HSE06 predicts that ScYLa2O6 in No. 187 (-3% uniaxial strain along [0001]) has a mean transverse strain ε_trans of 0.598 %.
PBEsol predicts that Pu2SOBr2 in No. 115 has an average volume per atom of 22.8 Å^3/atom.
BEEF-vdW predicts that FrCs2Ag3Sb2 in R-3m has a G_H of 5.93 GPa, a Hill Young's modulus E_H of 15.51 GPa, an elastic stiffness constant C11 of 21.39 GPa, an elastic stiffness constant C12 of 6.97 GPa and an elastic stiffness constant C13 of 9.84 GPa.
PET-OMat-S (machine-learned potential) predicts that Ni4VTa in No. 59 has a G_H of 66.05 GPa, a Hill Young's modulus E_H of 178.8 GPa, a ν_H of 0.353, a polycrystalline P-wave velocity of 5.289 km/s, a speed of sound (shear waves, polycrystal) of 2.518 km/s and a Debye temperature from elastic constants of 364.3 K.
rev-vdW-DF2 gives CuBiO2 in Pma2 (remark: without LO-TO splitting) an ω_max(Γ) of 512 cm-1.
r²SCAN predicts that PbSi6C3Ge4 in No. 160 has a formation energy from the elements of 0.40 eV/atom.
PBEsol+D3(BJ) gives C6H4BrPO2 in No. 1 (at 2 GPa) a m_e* of 1.43 m₀.
r²SCAN gives Al2Cu2CoRu in No. 42 a magnetization M of 0.47 μB/atom.
GW (G0W0@PBE) gives AuS2TaO7 in No. 63 (on the lattice of AgS2TaO7) a computed E_g (direct) of 3.185 eV and a median energy of optical transitions of 9.422 eV.
rVV10 predicts that ScI3 (scandium(III) iodide) in No. 176 (started as P63) has an E − E(P63/m) of 0.00 meV per atom.
MACE-MPA-0 (machine-learned potential) predicts that GaPtMg in No. 194 has an E − E(I4mm) of -73.00 meV per atom.
PET-OMat-S (machine-learned potential) gives Co8Fe in No. 139 a G_H of 86.71 GPa, a Hill Young's modulus E_H of 223.2 GPa, an elastic stiffness constant C11 of 316.8 GPa, an elastic stiffness constant C12 of 66.19 GPa, an elastic stiffness constant C13 of 142.3 GPa and an elastic stiffness constant C33 of 236.5 GPa.
MN15 predicts that Ga4GeSb2Te in No. 42 (I-42m order) has a computed bandgap of 1.74 eV.
PBEsol gives AlTi2SmN in No. 123 an average volume per atom of 16.4 Å^3/atom.
MS-B86bl predicts that FeIr2Co in Pmmn (+1% biaxial strain in the (001) plane) has a computed bandgap of 0.00 eV.
SevenNet-0 (machine-learned potential) gives Al2CrZr3C2 in No. 156 a min. optical phonon freq. at Γ (imag. as negative) of 60.59 cm-1.
HSE06 gives Ba3SiSe in No. 74 a computed bandgap of 0.56 eV.
PBEsol predicts that Pd2PtMn3 in No. 123 (remark: not the ground state) has a density of states within about 0.2 eV of the Fermi energy of 0.465 states/eV per atom, a spin polarization ratio near the Fermi energy of -37.20 %, a maximum local spin moment of 3.874 Bohr magnetons, a magnetocrystalline anisotropy energy (MAE, easy axis positive) of 0.178 meV per atom, a volumetric magnetocrystalline anisotropy K_mc (positive for easy axis, negative for easy plane) of 1.980 MJ/m³ and an orbital moment of the most magnetic element of 0.016 Bohr magnetons.
HSE06 predicts that MgZn3Po4 in P-43m has an average volume per atom of 33.3 Å^3/atom.
r2SCAN+D4 predicts that delafossite CuLaO2 in No. 166 (+1.6% biaxial strain in the (10-10) plane) (remark: doubtful) has a hole eff. mass (directional harmonic avg.) of 2.197 m₀.
PBEsol+SOC predicts that CrZr3Se6 in No. 148 has a density of states within about 0.2 eV of the Fermi energy of 0.476 states/eV per atom, a maximum local spin moment of 3.391 Bohr magnetons and a maximum absolute local orbital moment of 0.005 Bohr magnetons.
PET-OMat-S (machine-learned potential) predicts that Ag2CuS2 in P21/c has an average volume per atom of 18.4 Å^3/atom.
LDA gives EuCuSF in P4/nmm (+2% uniaxial strain along [001], other dimensions held) a magnetization M of 1.75 μB/atom.
HSE06 predicts that Eu2PBr in No. 166 has a maximum local spin moment of 6.702 Bohr magnetons.
PBEsol predicts that Co2TiZr in No. 225 (-2.4% biaxial strain in the (111) plane, other dimensions held) has a density of states within about 0.2 eV of the Fermi energy of 1.194 states/eV per atom, a ⟨v_F⟩ of 3.327 10⁵ m/s, a maximum local spin moment of 0.000 Bohr magnetons, an energy relative to the unstrained structure of 18.35 meV per atom and an average in-plane stress (σ_xx + σ_yy)/2 (tensile > 0) of -9.134 GPa.
HSE03 predicts that ScCuSe2 in R-3m has a computed E_g (direct) of 2.501 eV and a hole eff. mass (directional harmonic avg.) of 0.387 m₀.
optB88-vdW predicts that Cu4Y3As4 in No. 71 (remark: doubtful: it includes the strain energy of another functional's geometry) has a formation energy from the elements of -0.71 eV/atom.
PBEsol predicts that Mn3Fe5 in No. 139 has an average volume per atom of 10.7 Å^3/atom.
MACE-MPA-0 (machine-learned potential) predicts that Fe4Au2Pt in No. 65 has an average volume per atom of 14.7 Å^3/atom.
SevenNet-l3i5+D3(BJ) (machine-learned potential) predicts that AgSe2O5 in No. 15 has a min. optical phonon freq. at Γ (imag. as negative) of 55.48 cm-1.
PBEsol predicts that Zr4RhMn in I422 has a formation energy from the elements of -0.29 eV/atom.
evGW0@r2SCAN predicts that dolomite (MgCaC2O6) has a computed E_g (direct) of 9.863 eV.